Formula, Case, Functional, F_restoring on N at t = 4.63 fs [eV/Å], F_restoring on N at t = 9.69 fs [eV/Å], F_restoring on N at t = 14.42 fs [eV/Å], F_restoring on N at t = 20.76 fs [eV/Å], F_restoring on N at t = 27.67 fs [eV/Å], F_restoring on N at t = 36.48 fs [eV/Å]
initially adsorbate-free Mo(110) slab with N added at an areal density of 10.7 nm⁻², "recoil ejection of N from the surface, single recoil event of 10.2 eV, N knocked outward at 0° to the surface normal, starting 0.33 Å below the highest atom, 3 N-Mo bonds to the substrate, 0.84 nm² supercell at 0 K", r²SCAN molecular dynamics, 3.32, 3.87, 3.21, 2.34, 2.22, 1.86